Simulation summary

Calculations on the Bi_Zn defect in ZnSiN2 [R3m] (1-in-7 replacement) with PBE+D3(BJ) yield a lattice constant a of 3.074 Å, a c-axis length of 16.19 Å, an avg. dopant–NN distance (4 neighbors) of 2.258 Å and a relative change in volume per atom of 5.011 %.
Calculations on a sheet of Hf2ZrSe6 [C2/m] (3 layers) with PBE+D3(BJ) yield an electron affinity χ of 5.14 eV.
Calculations on the (0001) surface plane of WSn2 [P6_222] (film 5.0 angstroms in thickness) with r²SCAN yield a surface energy of 1.00 J m⁻².
Calculations on β-Sn3N4 with PET-MAD-S 1.6 (machine-learned potential) yield a volume of 16.8 Å³/atom.
With HSE06@PBE, we obtain for InGaAl2O6 [R3] a calculated band gap of 4.81 eV.
With GFN1-xTB (tight binding), we obtain for B6P5N [Cm] an incompressibility of 184 GPa.
With r²SCAN, we obtain for a free-standing 2D crystal of GeBi2Te4 [R-3m] (layer count 2) a VBM depth below vacuum of 5.09 eV.
With DFT-LDA, we obtain for ordered ZnSe0.75S0.25 [P-43m] a volume of 21.0 Å³/atom.
With PBE+D3(BJ), we obtain for a free-standing 2D crystal of TiPtSTe3 [Pm] (layer count 2) (remark: doubtful) a work function of 4.40 eV.
With GGA-PBEsol, we obtain for the (10-10) surface plane of Mg3SSe2 [P-3m1] (film 9.8 angstroms in thickness) a calculated Eg^dir of 0.594 eV.
With GGA-PBEsol, we obtain for a film with its surfaces parallel to the (001) planes of NiFe (approximately 9 Å in thickness, {10-10}-oriented in the parent hexagonal frame, manganese in place of the outermost iron) a density of states within about 0.2 eV of the Fermi energy of 1.067 states/eV per atom, a spin polarization near the Fermi level of -32.96 % and a largest on-site spin moment of 3.220 μB.
With r²SCAN, we obtain for inverse spinel MgGa2O4 [Imma] a calculated widest DOS gap near the Fermi level EF of 3.444 eV and a calculated energy of the lowest unoccupied state relative to the highest occupied state of 3.444 eV.
Calculations on the (10-10) surface of RhCo [R-3m] (4.6 Å film) with GGA-PBE yield a magnetic moment per atom of 1.40 μB/atom.
With GGA-PBEsol, we obtain for the (11-20) surface plane of Mg2ZnS3 [P-3m1] (film 7.3 angstroms in thickness) a VBM depth below vacuum of 5.30 eV.
Calculations on the Cd_Ga defect in In3GaSe3S [P3m1] (1-in-4 replacement) with vdW-DF-C09 (remark: doubtful) yield a net spin magnetic moment per cell of 0.000 μB and a largest on-site spin moment of 0.000 μB.
With DFT-LDA, we obtain for the (100) surface plane of RuCoGeSi [P2_1] (film 4.6 angstroms in thickness) a density of states within about 0.2 eV of the Fermi energy of 1.084 states/eV per atom, a largest on-site spin moment of 0.000 μB and a spin polarization near the Fermi level of -2.36 %.
Calculations on a sheet of TiS2 [P-3m1] (4 layers) with PBE+D3(BJ) yield a work function of 5.83 eV.
Calculations on AuAg9In2 [P4/mmm] with r2SCAN+rVV10 (remark: doubtful: it includes the strain energy of another functional's geometry) yield an enthalpy of formation of -0.06 eV atom⁻¹.
With r²SCAN, we obtain for a neutral As interstitial in InAlPAs [R3m] (32-atom cell) a calculated energy of the lowest unoccupied state relative to the highest occupied state of 0.000 eV.
With PBE+D3(BJ), we obtain for a neutral S vacancy in WSTe [P-6m2] (24-atom cell, from the pure elements) a ΔEf of 4.03 eV.
Calculations on RbCdBr3 [Pm-3m] with GGA-PBEsol yield a volume of 32.5 Å³/atom.
With GGA-PBE, we obtain for the Ga_Al defect in Zr4CdAlC2 [P-6m2] (-0.75% (0001) epitaxial strain, dopant fraction 1/4) a lattice constant a of 3.296 Å, a c-axis length of 15.04 Å, an avg. dopant–NN distance (12 neighbors) of 3.167 Å and a relative change in volume per atom of -0.252 %.
Calculations on beta-Cu2HgI4 [I-42m] with GGA-PBE yield a lattice constant a of 6.156 Å, a c-axis length of 12.91 Å, a mass density of 5.669 g/cm^3, a mean nearest-neighbour (NN) spacing of 2.672 Å and a shortest interatomic distance of 2.635 Å. Measurements on it find a = 6.08, c = 12.218 Å (β) and a density of 6.009 g/cm³.
With GGA-PBE, we obtain for the (11-20) surface of Sr2AgAuBi2 [P-6m2] (9.8 Å film) a VBM depth below vacuum of 3.82 eV.